Q: What does PBEsol ΔSCF on r²SCAN geometries give for Cl on O's site next to La on Al's site in α-Al2O3 [R-3c] (charge +1, atom: Al with 5 O at 1.78 to 2.01 Å and 1 Cl at 2.14 Å, 2.1 Å from the defect) (remark: such values missed their lab check, which had only other elements)?
A: The Al 2p XPS chemical shift relative to the defect-free host is 0.35 eV.

Task: estimate the LAK ΔSCF on r²SCAN geometries result for an Al atom (bonded to 1 F at 1.90 Å and 8 Ti at 2.65 to 3.16 Å; bonded to the added F; 4.1 Å into the electrode from the electrode's outer plane) at interstitial F (4.1 Å into the electrode from the electrode's outer plane) in a stack of (001)-oriented monoclinic HfO$_2$ between (001)-oriented Ti$_3$AlC electrodes (remark: atoms' shifts narrowly missed their lab check; one small model of the interface; the stack's own moments are left out; the frozen core made Al's shifts 12% off in test molecules).
Answer: E$_B$(Al 2p) − mean E$_B$(Al 2p, defect-free electrode interior) 0.74 eV

Q: What does r²SCAN ΔSCF give for a nearest-neighbor Y$_\text{Al}$–V$_\text{N}$ pair in aluminum nitride (AlN) (charge +1, atom: Al with 3 N at 1.84 to 1.89 Å, 2.0 Å from the defect) (remark: such values missed their lab check, which had only other elements)?
A: The Al 2p XPS chemical shift relative to the defect-free host is 0.53 eV, the initial-state component of the aluminum 2p XPS chemical shift, referenced to the defect-free host is 0.97 eV and the final-state relaxation contribution to the Al 2p BE shift from the perfect-lattice value is -0.44 eV.

Q: What does PBEsol ΔSCF on HSE06 geometries give for an Al atom (bonded to 4 O at 1.73 to 1.82 Å; 4.1 Å from the defect's centre; 4.6 Å into the amorphous Al2O3 from the interface at the Ga face (0001) of GaN) at interstitial H (charge -1; 3.3 Å into the amorphous Al2O3 from the interface at the Ga face (0001) of GaN) in a stack of Al2O3 on GaN(0001) (remark: atoms' shifts narrowly missed their lab check; one small model of the interface; the glass has partly ordered; includes a wider rearrangement of the stack; the frozen core made Al's shifts 12% off in test molecules)?
A: The Al 2p BE shift vs. the same atom without the defect is 0.06 eV, the initial-state contribution to the Al 2p core-level shift relative to the same atom without the defect is 0.06 eV and the final-state relaxation contribution to the Al 2p BE shift vs. the same atom with no defect is 0.00 eV.